{"formula": "CaCoMnGe₂", "sg": "I-4m2", "case": "+0.5% equibiaxial strain in (001)", "xc": "GGA-PBEsol", "remark": "without LO-TO splitting", "highest zone-center phonon frequency [cm⁻¹]": 301}
{"formula": "Ca2BiBr", "sg": "R-3m", "case": "+2% uniaxial strain along [0001], other dimensions held", "xc": "GGA-PBEsol", "energy relative to the unstrained cell [meV/atom]": 1.274, "uniaxial stress, positive in tension [GPa]": 0.641}